Simulation summary

Within optB88-vdW//rev-vdW-DF2, IrF6 adsorbed on Ir(111) precovered with 5.8 F per nm² (1.03 nm² cell) (remark: the same calculation in rev-vdW-DF2 missed its lab check on clean surfaces) is found to have a binding energy to the surface (negative if bound) of -2.40 eV and a change in adsorbate binding energy from the clean surface (positive = weakened, negative = strengthened) of 0.13 eV.

Within HSE06-D3//r²SCAN+rVV10, TiCl4 adsorbed on fluorinated rutile TiO2(110), with 5.2 terminal F and 5.2 bridging F per nm² (coverage 0.87 per nm², intact) (remark: not checked against measurements; depends on the slab's thickness; the surface is metastable, as it has a lower form) is found to have a ΔE_ads (negative means binding) of -0.54 eV.